DFT results

Crystal; Symmetry; System; Method; Remark; Volume [Å³ per atom]
Pd3In; R-3m; -; r2SCAN; -; 16.0
YZn2; No. 189; -; r2SCAN+SOC; -; 19.6
SrAu2Zn; No. 166; -; r2SCAN+D3(BJ)-ATM; -; 23.1
HAlSe2; No. 8; -; HSE06; -; 20.3
Ca2Au2PSb; P3m1; at 4 GPa; HSE06; -; 21.8
Y3LuGa2B2; Cm; -; HSE06; -; 19.9
ordered Mg0.5Zn0.5Te; No. 115; (2,2) superlattice; PET-OMAD-S (machine-learned potential); -; 30.6
InAlAsSb; No. 25; biaxial ε_∥ = -2.4%, (100) plane; PET-MAD-S 1.6 (machine-learned potential); -; 27.8
HfV3Ru4; No. 123; -; HSEsol; doubtful; 14.0
TiNbVW; F-43m; -; PBEsol; -; 15.5
GaAlIn2As4; No. 10; -; r2SCAN; -; 21.3
Ta5Ge; No. 65; -; r2SCAN; -; 17.5